First-principles data

Within HSE06, V_Hf^0 (next to 2 C and 4 N) in tetragonal Hf2Nb2CN3 (P4/mmm) (32 atoms per supercell) is found to have a DOS within ~0.4 eV of EF of 0.229 states/eV per atom.
Cr_Mo^0 in orthorhombic V4MoCr3 (Pmmm) (32 atoms per supercell) was studied in TM, where its DOS within ~0.4 eV of EF equals 1.042 states/eV per atom.
Within HISS, trigonal ZrB2 (P-3m1) is found to have a DOS within ~0.4 eV of EF of 0.077 states/eV per atom.
monoclinic RhSb3Se4S4 (C2/m) was studied in LAK, where its DOS within ~0.4 eV of EF equals 0.364 states/eV per atom.
tetragonal Ta3VPd4 (I4mm) was studied in PBEsol, where its DOS within ~0.4 eV of EF equals 0.763 states/eV per atom and its formation energy referenced to the P4/nmm phases of TaPd and VPd equals 19.80 meV per atom.
Within r2SCAN, Al substituting for Zn (5-fold site) in CaPdZn2Ge (C2) (1 in 10) is found to have a DOS within ~0.4 eV of EF of 0.442 states/eV per atom.
Within PBEsol, Si_Al in cubic MnAl (Pm-3m) (1 of 16 replaced) is found to have a DOS within ~0.4 eV of EF of 0.971 states/eV per atom, a spin polarisation of the electronic states near the Fermi level of -77.04 %, a net spin magnetisation per cell of 28.05 μ_B and a largest atomic spin magnetic moment of 1.750 μ_B.
Within HSE06+D3(BJ), trigonal Ta2W2S7Te (P3m1) is found to have a DOS within ~0.4 eV of EF of 0.286 states/eV per atom.
Zr substituting for Y (next to 12 Si) in Y2RhSi3 (P63/mmc) (1 in 8) was studied in vdW-DF3-opt2, where its DOS within ~0.4 eV of EF equals 0.316 states/eV per atom.
Within r²SCAN+D3(BJ), 6R-TaS2 is found to have a DOS within ~0.4 eV of EF of 0.512 states/eV per atom.
Within HSEsol, orthorhombic Ba3Mg4Au4 (Immm) is found to have a DOS within ~0.4 eV of EF of 0.473 states/eV per atom.
A neutral O interstitial in BaNbP2O8 (C2/m) (36-atom cell) was studied in r2SCAN, where its DOS within ~0.4 eV of EF equals 0.175 states/eV per atom.